Computed values

According to r2SCAN+rVV10, C17H38N4O3 [P1] has a modulus of rigidity of 4.1 GPa, a Young's modulus E of 10.6 GPa, a Poisson's ratio (μ) of 0.30, a D_calc of 1.19 g/cm³, an inverse volume compressibility of 7.3 GPa and a Ranganathan–Ostoja-Starzewski anisotropy index of 2.7.

At the r2SCAN+rVV10 level, RhAuBi4 [P4/mmm] shows a cell volume per atom of 26.4 A^3/atom.

According to r2SCAN shifted to the HSE06 gap, orthorhombic LiNbO3 [Amm2] has a n∞ of 2.07, an electronic contribution to the dielectric constant of 4.29, a n at 589 nm of 2.13, an optical anisotropy Δn in the long-wavelength limit of 0.022, a birefringence (λ = 589 nm) of 0.037 and a reciprocal dispersive power of 25. As measured, LiNbO3 (R3c) has a refractive index of 2.2 (at 1060 nm, 298 K), an electronic permittivity of 4.5 (single crystal, at 1060 nm, square of refractive index at 1.06 um) and a size of the birefringence of 0.09 (single crystal, at 589 nm).

According to r2SCAN meta-GGA, orthorhombic La2SiZn [Imm2] has an average volume of lanthanum atoms by Bader partitioning of 24.8 Å³, an average volume of zinc atoms by Bader partitioning of 22.8 Å³ and an average volume of silicon atoms by Bader partitioning of 27.3 Å³.

According to HSE06 hybrid DFT, monoclinic C14H12S6 [C2/c] has a calculated minimum vertical gap between the valence and conduction bands of 2.97 eV and a calculated band gap including spin-orbit coupling of 2.97 eV.

At the r2SCAN+U level, triclinic Co5Li7O12 [P-1] shows a cell volume per atom of 8.0 A^3/atom.

According to r2SCAN+rVV10, monoclinic La4SSiTe2 [P2/m] (remark: metallic, and in good metals electrons carry most of the heat) has a ratio of bulk to shear moduli (K/G) of 1.80, a longitudinal wave velocity of 4.37 km/s, a transverse speed of sound of 2.47 km/s, a Debye sound velocity vD of 2.75 km/s, a Debye characteristic temperature of 261 K and a κ_min of 0.53 W/(m·K).

According to r2SCAN meta-GGA, monoclinic LaMg9Zn3 [C2/m] has a real relative permittivity (n² − k²) at 633 nm of -23 and an Im(ε) at 633 nm of 23.

At the r2SCAN meta-GGA level, TaMoSi [P-62m] shows a C11 of 417 GPa, a C12 of 166 GPa, a C13 of 169 GPa, a C33 of 360 GPa and a C44 of 155 GPa.

According to r2SCAN meta-GGA, Hf3Ti2Bi4 [C2/m] has a formation energy of -0.16 eV atom⁻¹.

According to r2SCAN meta-GGA, tetragonal Co2Ga4Ni [I4/mmm] has a mean net atomic charge of Co from Bader analysis of -0.34 e, a mean net atomic charge of Ni from Bader analysis of -0.40 e and a mean net atomic charge of Ga from Bader analysis of 0.27 e.

At the r2SCAN+rVV10 shifted to the HSE06 gap level, orthorhombic AgCsPuS3 [Cmcm] shows a na(589 nm) of 3.40, a b-axis refractive index at 589 nm of 2.39 and a refractive index at 589 nm for light polarized along c of 4.33.